Sc2TaC2 [C2/c] was studied in Ziman's formula (on r2SCAN's electron-phonon coupling, with PBEsol's spin-orbit correction), where its (1/ρ)(dρ/dT) of the phonon-limited resistivity at 300 K in r2SCAN with any SOC correction equals 0.468 % per K.

Within Ziman's formula (on r2SCAN's electron-phonon coupling, with PBEsol's spin-orbit correction), LuGa3 [Pm-3m] is found to have a (1/ρ)(dρ/dT) of the phonon-limited resistivity at 300 K in r2SCAN with any SOC correction of 0.351 % per K.

Within Ziman's formula (on r2SCAN's electron-phonon coupling, with PBEsol's spin-orbit correction), TlCu4S3 [P4/mmm] is found to have a (1/ρ)(dρ/dT) of the phonon-limited resistivity at 300 K in r2SCAN with any SOC correction of 0.351 % per K.

Within Ziman's formula (on r2SCAN's electron-phonon coupling, with PBEsol's spin-orbit correction), Hf2ZrGaC [Cmcm] is found to have a (1/ρ)(dρ/dT) of the phonon-limited resistivity at 300 K in r2SCAN with any SOC correction of 0.375 % per K.

Within Ziman's formula (on r2SCAN's electron-phonon coupling, with PBEsol's spin-orbit correction), Zr5ZnSb3 [P6_3/mcm] is found to have a (1/ρ)(dρ/dT) of the phonon-limited resistivity at 300 K in r2SCAN with any SOC correction of 0.361 % per K.

Within Ziman's formula (on r2SCAN's electron-phonon coupling, with PBEsol's spin-orbit correction), Au4In3Pb3 [P3m1] is found to have a (1/ρ)(dρ/dT) of the phonon-limited resistivity at 300 K in r2SCAN with any SOC correction of 0.339 % per K.

Within Ziman's formula (on r2SCAN's electron-phonon coupling, with PBEsol's spin-orbit correction), Sn4SbTe3 [R-3m] (spin-orbit: if heavy) is found to have a (1/ρ)(dρ/dT) of the phonon-limited resistivity at 300 K in r2SCAN with any SOC correction of 0.339 % per K.

Ti10In3Sb3 [P-62m] was studied in Ziman's formula (on r2SCAN's electron-phonon coupling, with PBEsol's spin-orbit correction), where its (1/ρ)(dρ/dT) of the phonon-limited resistivity at 300 K in r2SCAN with any SOC correction equals 0.358 % per K.

Within Ziman's formula (on r2SCAN's electron-phonon coupling, with PBEsol's spin-orbit correction), Hf4N [Pm-3m] is found to have a (1/ρ)(dρ/dT) of the phonon-limited resistivity at 300 K in r2SCAN with any SOC correction of 0.358 % per K.

TaPd2 [Immm] was studied in Ziman's formula (on r2SCAN's electron-phonon coupling, with PBEsol's spin-orbit correction), where its (1/ρ)(dρ/dT) of the phonon-limited resistivity at 300 K in r2SCAN with any SOC correction equals 0.351 % per K.

Within Ziman's formula (on r2SCAN's electron-phonon coupling, with PBEsol's spin-orbit correction), Hf2CdN [P6_3/mmc] is found to have a (1/ρ)(dρ/dT) of the phonon-limited resistivity at 300 K in r2SCAN with any SOC correction of 0.379 % per K.

W2B [I4/m] (spin-orbit: if heavy) was studied in Ziman's formula (on r2SCAN's electron-phonon coupling, with PBEsol's spin-orbit correction), where its (1/ρ)(dρ/dT) of the phonon-limited resistivity at 300 K in r2SCAN with any SOC correction equals 0.387 % per K.